First-principles data

- HfF4(100) with one added HfF4 unit, reaction Hf* + 4 F* + 2 CH3OH(g) → HfF2(OCH3)2(g) + 2 HF(g) at the added Hf atom (originally bonded to 6 F), 1.52 nm² cell: rev-vdW-DF2//r²SCAN+rVV10 (remark: r2SCAN+rVV10 missed its lab check on which materials etch) overall reaction energy per atom removed 2.14 eV
- amorphous 2:3:1 indium-gallium-zinc oxide, O atom (bonded to 1 In and 3 Ga; 3.08 Å from the defect) at interstitial H (charge +1; as a hydroxyl; nearest metals Zn at 2.5 Å, In at 2.7 Å, Zn at 2.7 Å, In at 2.8 Å and Ga at 3.1 Å): HSE06 on r²SCAN geometries (remark: such values missed their lab check; a learned potential made the glass; includes a lasting rearrangement of the glass) quadrupole coupling C_Q of ¹⁷O -1.73 MHz
- CHCHCCHCH2CHC adsorbed on Pt(111): rev-vdW-DF2 (remark: this method missed its lab check) formation energy (against CH4(g) and H2(g)) 6.26 eV
- dissociation of [Sn(C5H7O2)(H2O)2]⁺ into [Sn(C5H7O2)(OH)(H2O)] and H⁺ in aqueous solution, ligand, in any protonation state: acetylacetonate: DLPNO-CCSD(T)/CBS//B3LYP-D4 plus ωB97M-V/SMD solvation with no outer waters and a literature proton hydration energy (remark: the same calculation in ωB97M-V/SMD missed its lab check; the method's mean absolute error on like measurements is 4.4 log units) pKa at 25 °C 4.8
- fluorinated monoclinic ZrO2(001), with 7.5 bridging F per nm², after replacing 2.8 O per nm² by 2 F each, reaction O(surface) + 2 HF(g) → 2 F(surface) + H2O(g), 1.07 nm² cell: rev-vdW-DF2//r²SCAN+rVV10 (remark: not checked against measurements; a rebuilt layer, which a real surface needn't reach) mean reaction energy (from zero up to this coverage) -1.54 eV, mean reaction energy (from 1.9 per nm² up to this coverage) -1.44 eV
- hexagonal pentatitanium trisilicide (Ti5Si3) (P63/mcm, no. 193), La_Ti center, the lowest of the inequivalent sites, rich limits set by the pure elements or spontaneous vacancies, ignoring other compounds: PBEsol on r²SCAN geometries (remark: not checked against measurements) solution energy (Ti-rich, La from bulk La) 2.30 eV, solution energy (Si-rich, La from bulk La) 0.96 eV
- gas-phase reaction RhCl(CO)2 + HBr → RhBr(CO)2 + HCl: collision-limit rate theory on PBE0-D3(BJ)//ωB97X-D3(BJ) (remark: the same calculation in ωB97M-V missed its lab check on rates; no saddle was found, and the real rate may be far lower) log10 of an upper bound on the rate constant in cm³ molecule⁻¹ s⁻¹ (100 °C, high-pressure limit) -9.5, log10 of an upper bound on the rate constant in cm³ molecule⁻¹ s⁻¹ (200 °C, high-pressure limit) -9.5, log10 of an upper bound on the rate constant in cm³ molecule⁻¹ s⁻¹ (300 °C, high-pressure limit) -9.4, log10 of an upper bound on the rate constant in cm³ molecule⁻¹ s⁻¹ (400 °C, high-pressure limit) -9.4
- ZrC (Fm-3m), Fe on C's site: PBEsol on r²SCAN geometries (remark: not checked against measurements) solution energy (against bulk Fe and diamond) 5.37 eV
- surface of amorphous HfO2, initially bare, with 10.0 HF per nm² added, recoil ejection of H from the surface, kick along the outward normal to the H atom, which has 1 H-F bond to the surface and lies 2.12 Å below the highest atom, 1.19 nm² cell at 0 K: r²SCAN (remark: not checked against measurements; a learned potential made the glass) frozen-atom removal energy (to take neutral H far away with every atom frozen) 6.01 eV
- SiC (P63mc), Mo on Si's site at the Si core of the basal 90° Shockley partial, 4H polytype, Burgers vector 1/3⟨1-100⟩, line along ⟨11-20⟩, glide plane (0001), core structure: glide set, with the single-period reconstruction, one defect per 12.3 Å of line: r²SCAN distance from Mo to its nearest atom (at the core, charge 0) 2.00 Å, Löwdin charge of Mo (at the core, charge 0) 0.80 e, Hirshfeld moment of Mo (at the core, charge 0) 1.40 μB, distance of its best site from the core's centre (charge 0) 1.2 Å, excess Voronoi volume of its best site in the clean core (charge 0) 10.5 %
- (CH3)3CNH2* → CH3C(CH2)(CH3)NH2* + H* step on iridium(111) carrying 2.5 preadsorbed N,N'-dimethylacetamidinate (Me-amd) ligands per nm², 1.61 nm² cell, Me-amd: N,N'-dimethylacetamidinate: harmonic transition-state theory on r²SCAN+rVV10//rev-vdW-DF2 (remark: the same calculation in rev-vdW-DF2 missed its lab check on clean surfaces' barriers; may be too fast, as any rise to the separated fragments isn't counted) log10 of the forward rate constant in s⁻¹ (200 °C) 6.2, log10 of the forward rate constant in s⁻¹ (300 °C) 7.3, log10 of the forward rate constant in s⁻¹ (400 °C) 8.1
- added sulfur atom in amorphous TiSi, mean over cells, without zero-point energy: RPBE on rescaled r²SCAN geometries (remark: not checked against measurements; a site's energy may be too low, if the glass itself settled; a most stable site has a host atom moved to another place, and a lower one may have been missed; one hop may have a higher saddle; an unconverged hop may be higher; for H in metallic glasses such barriers are mostly above the measured ones; a learned potential made the glass) activation energy of diffusion 2.52 eV
- Ru(CH2CHCHCH2)(PhEt) adsorbed on Ru(0001) precovered with 7.5 NH per nm², 1.59 nm² cell, PhEt: ethylbenzene: optB88-vdW//rev-vdW-DF2 (remark: the same calculation in rev-vdW-DF2 missed its lab check on clean surfaces; an adsorbate's ring lies on the surface, and has nearly left its metal; a bond is so stretched that an adsorbate may be little more than its pieces; the layer has a lower arrangement that the search missed) change in adsorption energy from the clean surface (positive if weaker) 1.91 eV
- P-4m2 Si3Ge with 7.5×10²⁰ V atoms/cm³ occupying 6.25% of the Ge positions, ordered alloy, periodic array of neutral dopants, at the undoped r2SCAN lattice, no spin-orbit coupling: HSE06 on r²SCAN geometries (remark: not checked against measurements) mean energy of the fourth-lowest minority-spin V d level in the conduction band (above the valence band edge) 3.02 eV, bottom of the fourth-lowest minority-spin V d level in the conduction band (above the valence band edge) 2.96 eV, top of the fourth-lowest minority-spin V d level in the conduction band (above the valence band edge) 3.09 eV, filling of the fourth-lowest minority-spin V d level in the conduction band 0.0 %, share on V of the fourth-lowest minority-spin V d level in the conduction band 31 %
- otherwise clean InAs(110), reaction PH3(g) + CH3* → PH2* + CH4(g) (exchange with a surface group; the molecule's H atom bonds to the surface group's C atom, and the rest of the molecule stays on the surface) at a surface In atom, a neighbouring As bears H, 1.57 nm² cell: rev-vdW-DF2//r²SCAN+rVV10 (remark: not checked against measurements) adsorption energy before reaction (negative if bound) -0.61 eV, reaction energy (from the separated reactants to the separated products) -0.88 eV, reaction energy (from the separated reactants to the adsorbed products, before desorption) -1.05 eV, desorption energy of the gaseous product 0.18 eV
- bare (010) face of beta-Ga2O3, surface Ga atom (bonded to 3 O, and to O of the adsorbate; 0.1 Å below the adsorbate-free surface's top heavy atom) beside intact adsorbed acetylacetone (enol), coverage 0.73 per nm²: r²SCAN ΔSCF on r²SCAN+rVV10 geometries (remark: its lab check passed, but had no case like this; the surface is metastable, as it has a lower form; at best metastable, as a reacted form is lower; a bond of the surface opens) core-level Ga 2p3/2 binding-energy shift (relative to the substrate's own line) -0.25 eV, initial-state part of the Ga 2p3/2 shift (relative to the substrate's own line) -0.28 eV, final-state (screening) part of the Ga 2p3/2 shift (relative to the substrate's own line) 0.03 eV
- gallium(III) arsenide (GaAs) (F-43m, no. 216), ordered alloy formed by replacing 1 out of every 8 As atoms with Se, neutral Ga8As7Se cell of symmetry F-43m, in tension along [111], other stresses relaxed: HSE06 on r²SCAN geometries (remark: on a coarse k-mesh that may miss the band edges) band gap (from the highest filled to the lowest empty level, so zero if the guest adds carriers, at r2SCAN's highest stress) 0.00 eV
- hexagonal titanium silicocarbide (Ti3SiC2) (P63/mmc, no. 194), migration of the Mg interstitial: PBEsol on r²SCAN geometries (remark: not checked against measurements; a lower, disordered structure isn't counted) migration barrier (within the (001) plane) 0.16 eV, solution energy at the highest saddle (against bulk Mg) 2.75 eV
- substitutionally Si-doped MgZnO2 (Pmc21, 12.5% of Mg sites, 2.6×10²¹ cm⁻³), ordered alloy, periodic array of neutral dopants, at the undoped r2SCAN lattice, no spin-orbit coupling: LAK on r²SCAN geometries (remark: the same calculation in HSE06 missed its lab check; the Fermi level is uncertain) Fermi level above the valence band edge 4.768 eV, rise of the absorption edge 1.947 eV
- gas-phase dissociative electron attachment e⁻ + Hf(NHtBu)(OMe)3 → Hf(NHtBu)(OMe)2⁻ + OCH3: B2GP-PLYP-D3(BJ)//ωB97X-D3(BJ) (remark: not checked against measurements) thermochemical threshold energy at 0 K 4.89 eV
- amorphous ternary oxide containing indium and zinc in a mole ratio of 1 to 3, O atom (bonded to 4 Zn at 1.89 to 2.04 Å), defect-free, quenched sample 7: r²SCAN (remark: such values missed their lab check; a learned potential made the glass) quadrupole coupling C_Q of ¹⁷O 3.73 MHz, field-gradient asymmetry η 0.27
- N absorbed interstitially just beneath the CoSi(100) surface with Co/Si termination, the most weakly bound atom of an adsorbed layer of 10.3 N atoms/nm² (8 per cell), with the others left on the surface, most stable site up to 2.15 Å deep: RPBE on rescaled rev-vdW-DF2 geometries (remark: the same calculation in rev-vdW-DF2 missed its lab check on pure metals; metastable, as a structure with a displaced host atom lies lower; reference state: metastable, as a structure with another adatom moved lies over 1 eV lower) energy relative to N on the surface -0.42 eV
- the reaction H2* → 2 H* on Mo(321) precovered with 1.8 C6H6 per nm², 1.67 nm² cell: harmonic transition-state theory on optB88-vdW//rev-vdW-DF2 (remark: the same calculation in rev-vdW-DF2 missed its lab check on clean surfaces' barriers) log10 of the backward rate constant in s⁻¹ (300 °C, per site at unit coverages) 2.4, log10 of the reaction probability per collision from the gas (300 °C, if the layer doesn't block it) -0.2
- amorphous In-Ga oxide (In:Ga = 1:5), O atom (bonded to 3 Ga; 2.72 Å from the defect) at an O vacancy holding two H (charge +2; as one H on metal and a hydroxyl; the missing O was bonded to 3 Ga; nearest metals Ga at 1.9 Å, Ga at 1.9 Å, Ga at 3.1 Å, Ga at 3.8 Å and Ga at 3.9 Å): LAK on r²SCAN geometries (remark: such values missed their lab check; a learned potential made the glass) quadrupole coupling C_Q of ¹⁷O 5.55 MHz
- tetragonal copper dialuminide (CuAl2) (I4/mcm, no. 140), C16 structure, in shear on (011) along [11-1], other stresses relaxed: r²SCAN strain energy (at 1.4% shear strain) 0.5 meV/atom, strain energy (at 3.5% shear strain) 2.7 meV/atom, strain energy (at 5.2% shear strain) 5.9 meV/atom, strain energy (at 6.1% shear strain) 7.7 meV/atom, strain energy (at 7% shear strain) 9.6 meV/atom, strain energy (at 10.5% shear strain) 19.7 meV/atom
- α-quartz SiO2(0001) with 9.7 geminal silanols per nm², C atom (in C2H6In; bonded to 3 H and In; one of 2 alike) of the adsorbed product of the step O-H* + InMe3 → O-InMe2* + CH4, coverage 0.70 per nm²: r²SCAN ΔSCF on r²SCAN+rVV10 geometries (remark: its lab check passed, but had no case like this; the product may have lower forms) core-level C 1s binding energy (from the vacuum level of the adsorbate-free surface, calibrated to one measured line) 289.41 eV
- gas-phase dissociation Co(EtCp)F⁺ → CoF⁺ + EtCp: ωB97M-V//ωB97X-D3(BJ) (remark: not checked against measurements; a ground state's spin is unsure; spin-contaminated) dissociation energy at 0 K 4.07 eV
- amorphous ternary oxide containing gallium and zinc in a mole ratio of 2 to 1, Ga atom (bonded to 4 O at 1.83 to 1.89 Å) (the highest in coupling of 3 such), defect-free, quenched sample 7: HSE06 on r²SCAN geometries (remark: such values missed their lab check; a learned potential made the glass) quadrupole coupling C_Q of ⁷¹Ga 19.0 MHz
- hexagonal vanadium mononitride (VN) (P-6m2, no. 187), Ta diffusion via vacancies, on V's site, paired with a vacancy of V: RPBE on r²SCAN geometries (remark: not checked against measurements; activation energies built on it missed their lab check) migration barrier (within the (001) plane) 3.03 eV, upper bound on the migration barrier (in all three dimensions) 3.53 eV, top of the highest hop in which the guest moves (above the lowest guest-vacancy pair) 3.03 eV
- Zn_i in amorphous Ru50Zr50, relaxed from the largest voids, mean over sites: r²SCAN (remark: a learned potential made the glass) Bader charge of Zn (at rest) -0.50 e, Bader volume of Zn (at rest) 16.1 Å³, magnetic moment of Zn (at rest) 0 μB, distance from Zn to its nearest atom (at rest) 2.52 Å
- amorphous In-Ga-Zn oxide (In:Ga:Zn = 1:3:6), O atom (bonded to 1 In, 1 Ga and 2 Zn at 1.99 to 2.11 Å), defect-free, quenched sample 6: HSE06 on r²SCAN geometries (remark: such values missed their lab check; a learned potential made the glass) quadrupole coupling C_Q of ¹⁷O 2.58 MHz
- β-Si3N4(0001) functionalized with NH2 at 6.0/nm² and NH at 6.0/nm², band of the scissor of NH2 bonded to Si (the lower in wavenumber of 2 such; one mode per cell) at the reacting site after the step N-H* + N-Hf(NH2)3* → (N)2Hf(NH2)2* + NH3 (earlier: HfCl4 binds at N-H and loses Cl as HCl, then NH3 replaces the grafted group's Cl with NH2, releasing HCl (three times)), 1.5 nm² cell: GGA-PBEsol (remark: not checked against measurements; the product may have lower forms; rough, from few k-points) infrared intensity (per cell, summed over both in-plane directions) 2.0 km/mol